crystal optics for second-harmonic generation (r2SCAN+rVV10's bands, shifted to HSE06's gap) predicts that InPSe2S2 (P1) (wavelength: 2090) has a walk-off angle along the optimal phase-matching direction at 2090 nm of 2.2 °, a Δn at 2090 nm of 0.131 and a short-wavelength phase-matching limit of the SHG output of 538 nm.